First-principles data

Q: What does r²SCAN+rVV10 give for bulk polar (Pca21) Hf0.5Zr0.5O2 (ordered alloy, stress-free) (remark: not checked against measurements)?
A: The spontaneous polarization normal to (111) (counted from cubic fluorite) is 31.9 μC/cm².